SiGe(010) surface [Cm, no. 8], 4.0 Å slab, dangling bonds saturated with H by PBE -> electron affinity χ 3.01 eV
W₃S₄Se₂ [Cm, no. 8], 2D sheet, thickness of 2 layers by HSE06 (remark: doubtful) -> electron affinity χ 4.33 eV